Calculated properties

Calculations on the gas-phase reaction Se(OiPr)2 + NH3 → Se(NH2)(OiPr) + iPrOH with transition-state theory on PBE0-D3(BJ)//ωB97M-V (remark: not checked against measurements; the barrier from the reactants' complex may be much higher) yield a log10 of the pseudo-first-order rate coefficient (s⁻¹) at 200 °C under 100 Pa of the co-reactant of -11.9, a log10 of the pseudo-first-order rate coefficient (s⁻¹) at 300 °C under 100 Pa of the co-reactant of -9.4 and a log10 of the pseudo-first-order rate coefficient (s⁻¹) at 400 °C under 100 Pa of the co-reactant of -7.7.
Calculations on gaseous GeH3Cl (name: chlorogermane) with r²SCAN-D4//ωB97X-D3(BJ) (remark: not checked against measurements) yield an AIE of 10.78 eV, an adiabatic electron affinity of 0.30 eV and a vertical photodetachment energy of the anion of 2.21 eV.
With transition-state theory on ωB97M-V//r²SCAN+rVV10, we obtain for the reaction AsH3 → AsH2* + H* (with the H going to the surface's O, opening one of the surface's Si-O bonds) on dried a-SiO$_{2}$ with strained, exposed Si sites and 1.4 free OH/nm² (supercell area 1.45 nm², p$_{gas}$ = 10 Pa) (remark: r2SCAN+rVV10 missed its lab check on sticking probabilities; one patch of a glass that a learned potential made; the slab has a lower form) an E$_{a}$(from adsorbed state, 250 °C) in the Arrhenius rate law of 1.18 eV, a log k (base 10, k in s⁻¹) for the surface reaction from the adsorbed state at 250 °C of 1.0, a log10 of the back-reaction rate constant in s⁻¹ at 250 °C of -6.8 and a log10 of the fraction of impinging molecules that react at 250 °C of -11.9.
Calculations on the A-type step on the (111) surface of cobalt disilicide (fluorite structure, unreconstructed, terraces terminated by a complete Si-Co-Si trilayer, single-layer step, from vicinal (113) with terrace width 5.4 Å, third most stable edge termination in PBEsol at mid-range chemical potentials, lowest-coordinated atom 4-fold Co, Si deficit of 1 per period relative to bulk plus terraces) with RPBE on rescaled PBEsol geometries (remark: such dipoles came out smaller than the few measured ones) yield a dipole moment per step-edge period μ$_{step}$ (positive for a work function decrease) of 0.651 D.
With rev-vdW-DF2//r²SCAN+rVV10, we obtain for the reaction OH(surface) + 1/2 Cl2(g) → Cl(surface) + 1/2 O2(g) + 1/2 H2(g) on hydroxylated m-HfO$_{2}$(001) (7.6 bridging OH nm⁻²) after exchange of 0.9 OH nm⁻² for Cl (1.05 nm² surface cell) (remark: not checked against measurements) a mean ΔE$_{rxn}$ from zero up to this coverage of 1.65 eV.
Calculations on N on O's site in rutile GeO2 (P42/mnm) (charge 0, spin 1/2, about C2v symmetry, nucleus: O with 3 Ge at 1.88 to 1.90 Å, 2.47 Å from the atom with the most spin) with hybrid DFT (HSE06) yield a smallest-magnitude principal value of the ¹⁷O hyperfine tensor of 3.00 MHz, a ¹⁷O HFC principal value A$_{ii}$ (second largest in magnitude) of 6.09 MHz, a ¹⁷O principal hyperfine coupling constant (largest in magnitude) of 7.29 MHz and a core contribution to the ¹⁷O Fermi contact term of 0.29 MHz.
Calculations on an O atom (bonded to 3 Ga; 2.75 Å from the defect) at an O vacancy (charge +2; the missing O was bonded to 2 Ga and 2 Zn; nearest metals Zn at 2.1 Å, Ga at 2.3 Å, Ga at 2.4 Å, Zn at 2.4 Å and Ga at 2.9 Å) in amorphous InGaZnO4 of low density (5.53 g/cm³) with DFT (r2SCAN) (remark: not checked against measurements; a learned potential made the glass; without the cell's charged background, about 0.2 eV higher per unit of positive charge; with the core hole its sign may differ) yield an initial-state ΔBE(O 1s) vs. the O mean in the defect-free film of 1.19 eV and an O 1s binding energy shift in the initial-state approximation, relative to the same atom without the defect of 0.76 eV.
With harmonic transition-state theory on optB88-vdW//rev-vdW-DF2, we obtain for decomposition of adsorbed P(CH$_{3}$)$_{3}$ to adsorbed P(CH$_{3}$)$_{2}$ and adsorbed CH$_{3}$ on Al-terminated θ-CuAl$_{2}$(001) (remark: the same calculation in rev-vdW-DF2 missed its lab check on barriers) a 200 °C forward rate constant, log10(k/s⁻¹) of -3.3, a 300 °C forward rate constant, log10(k/s⁻¹) of -0.4, a 400 °C forward rate constant, log10(k/s⁻¹) of 1.7, a lg(k$_{rev}$/s⁻¹) at 300 °C, site-normalised, unit coverages of -3.9 and a reactive sticking coefficient at 300 °C (log10) of -6.4.
Calculations on the CH$_{2}$C(O)O/Rh(211) adsorption system with rev-vdW-DF2 yield a shortest interfacial C–Rh bond, adsorbate C to surface Rh of 2.16 angstrom, a shortest interfacial O–Rh bond, adsorbate O to surface Rh of 2.06 angstrom, an intra-adsorbate C–H bond length of 1.10 angstrom, a C–C bond length in the adsorbate of 1.47 angstrom and an intra-adsorbate C–O bond length of 1.29 angstrom.
Calculations on the reaction AsH3(g) + Cl* → AsH2* + HCl(g) (exchange with a surface group; the two bonds swap partners) at a surface Ge atom next to Ge on Cl-covered Si(001)-2×1 (2.36 nm² cell) with HSE06-D3(BJ)//r²SCAN+rVV10 (remark: not checked against measurements) yield an energy of adsorption before reaction, with negative values for bound states of -0.19 eV, a reaction energy with both reactants and products at infinite separation of -0.17 eV and a reaction energy to the adsorbed product state, referenced to the separated reactants, before desorption of 0.01 eV.
Calculations on C on N's site next to Ge on Si's site in beta-Si3N4 (P63/m) (charge +1, C1 symmetry, atom: the defect's C, with 1 N, 2 Si and 1 Ge as neighbours) with PBEsol at r²SCAN's lattice yield an ω$_{E}$ (stiffest axis, all other atoms clamped) of 802 cm⁻¹.
Calculations on the gas-phase dissociative ionization e⁻ + TeH(CF3) → TeH⁺ + CF3 + 2 e⁻ with ωB97M-V//ωB97X-D3(BJ) (remark: not checked against measurements) yield a thermodynamic threshold (T = 0 K) of 11.25 eV.
With vdW-DF2, we obtain for trimethylsilyl chloride adsorbed on the bare (110) surface of RuO$_{2}$ (coverage 0.85 per nm², reacted: split into SiC3H9 (on O) and Cl (on Ru), 1 Si-Cl bond opened) (remark: the same calculation in r2SCAN+rVV10 missed its lab check; other products may be lower) an adsorption energy of the reacted state relative to the gas-phase molecule (negative if exothermic) of -2.11 eV.
With transition-state theory on rev-vdW-DF2//r²SCAN+rVV10, we obtain for the reaction Hf(NMe2)4 → C8H23HfN4* + H* (by C-H scission; Hf(NMe2)4 = tetrakis(dimethylamido)hafnium) at a full inhibitor layer of trimethoxy(propyl)silane (bound by Si(nPr)(OMe)3 → SiC5H13O2* + CH3O*; 1.3 per nm²) on bare C54-phase TiSi$_{2}$(001) (supercell area 1.57 nm², p$_{gas}$ = 10 Pa) (remark: not checked against measurements; an unconfirmed saddle; assumes that the H is carried off; the slab has a lower form; with estimated vibrations) a common logarithm of the net per-site reaction rate in s⁻¹ at 150 °C, competition from other reactions ignored of -10.8, a common logarithm of the net per-site reaction rate in s⁻¹ at 250 °C, competition from other reactions ignored of -10.1 and a common logarithm of the net per-site reaction rate in s⁻¹ at 350 °C, competition from other reactions ignored of -9.6.
Calculations on the reaction H2 → H* + H* on amorphous WO$_{3}$ surface bearing 4.1 OH groups per square nanometer, a model of the native oxide on W metal (supercell area 1.46 nm², p$_{gas}$ = 10 Pa) with transition-state theory on ωB97M-V//r²SCAN+rVV10 (remark: r2SCAN+rVV10 missed its lab check on barriers; one patch of a glass that a learned potential made; with estimated vibrations) yield a log k (base 10, k in s⁻¹) for the surface reaction from the adsorbed state at 250 °C of -5.7.
With r²SCAN+rVV10, we obtain for a C atom (bonded to 3 H and N) of intact adsorbed MeNH2 on amorphous Al$_{2}$O$_{3}$ surface at a coverage of 7.2 OH per nm² (adsorption density 0.90 nm⁻²) (remark: one small patch, and a learned potential made the glass; the surface is metastable, as it has a lower form) a r(C-H) of 1.09 angstrom, a r(C-N) of 1.48 angstrom and a height relative to the topmost heavy atom of the surface before adsorption of 0.6 angstrom.